DFT results

formula, system, theory, d_min(Mg-Mg) [Å], "min. Mg-Mo interatomic distance, d_min [Å]", Bader charge q_B of the Mg impurity [e], "grain boundary expansion relative to the clean boundary, measured along the boundary normal [Å]"
Mg at the grain boundary of a Σ13 (431)[-111] symmetric tilt bicrystal of bcc Mo, "dopant on Mo site, 3.95 dopant atoms/nm²", r²SCAN, 2.73, 2.81, 1.53, 0.07